Simulation summary

HSE06 + transition-state theory with r2SCAN prefactors run on oxygen vacancy in amorphous In–Ga–O (In:Ga = 1:1), 180-atom model no. 7 (remark: a learned potential made the glass; not checked against measurements; corrected for the glass's own relaxation) finished: activation energy of the defect's diffusivity (charge +2, 100 to 400 °C) = 1.23 eV, log10 of the diffusivity's Arrhenius prefactor in cm²/s (charge +2, 100 to 400 °C) = -3.0
DD-PBE0 + transition-state theory with r2SCAN prefactors run on amorphous indium gallium zinc oxide (In:Ga:Zn = 1:2:1 in atomic ratio) with interstitial hydrogen, 171-atom model no. 1 (remark: a learned potential made the glass; the activation energy is too high, to judge by measurements) finished: activation energy of the defect's diffusivity (charge +1, 100 to 400 °C) = 1.33 eV, log10 of the diffusivity's Arrhenius prefactor in cm²/s (charge +1, 100 to 400 °C) = -1.2
HISS + transition-state theory with r2SCAN prefactors run on amorphous gallium zinc oxide (Ga:Zn = 2:1 in atomic ratio) with interstitial hydrogen, 168-atom model no. 8 (remark: a learned potential made the glass; the activation energy is too high, to judge by measurements) finished: activation energy of the defect's diffusivity (charge +1, 100 to 400 °C) = 1.45 eV, log10 of the diffusivity's Arrhenius prefactor in cm²/s (charge +1, 100 to 400 °C) = -0.9
DD-PBE0 + transition-state theory with r2SCAN prefactors run on amorphous gallium zinc oxide (Ga:Zn = 5:1 in atomic ratio) with interstitial hydrogen, 174-atom model no. 6 (remark: a learned potential made the glass; the activation energy is too high, to judge by measurements) finished: activation energy of the defect's diffusivity (charge +1, 100 to 400 °C) = 1.96 eV, log10 of the diffusivity's Arrhenius prefactor in cm²/s (charge +1, 100 to 400 °C) = 0.0